Calculated properties

V3ReS6Se2 [P3m1], on the lattice of Mo3ReS6Se2 / PBE+D3(BJ) / net magnetic moment: 0.15 μB per atom